rearranged form of amorphous Al2O3 with OH, then modified (OH replaced by Cl: 5.4 per nm²), recoil ejection of AlCl2 from the surface, kick along the outward normal to the group AlCl2 as a whole, which has 2 Al-O bonds to the surface and whose Al lies 1.77 Å below the highest atom, 1.11 nm² cell at 0 K, one trajectory after a recoil of 23.68 eV by r2SCAN molecular dynamics (remark: a learned potential made the glass) -> kinetic energy of the AlCl2 along the normal (at 7.9 fs) 22.38 eV, kinetic energy of the AlCl2 along the normal (at 15.9 fs) 20.18 eV, kinetic energy of the AlCl2 along the normal (at 24.04 fs) 18.16 eV, kinetic energy of the AlCl2 along the normal (at 32.35 fs) 16.45 eV, kinetic energy of the AlCl2 along the normal (at 40.85 fs) 14.90 eV, kinetic energy of the AlCl2 along the normal (at 51.08 fs) 13.14 eV
otherwise clean InP(111)A-2×2, reaction C2H5* + H* → C2H6(g) (recombinative desorption) at two bonded surface atoms (In-C2H5 and P-H), in-plane supercell area 1.80 nm² by transition-state theory on HSE06-D3(BJ)//r2SCAN+rVV10 (remark: r2SCAN+rVV10 missed its lab check on barriers; a higher saddle may lie on the way) -> log10 of the rate constant of crossing the barrier in s⁻¹ (400 °C) 0.8, log10 of the rate constant of crossing the barrier in s⁻¹ (550 °C) 3.0, log10 of the rate constant of crossing the barrier in s⁻¹ (700 °C) 4.6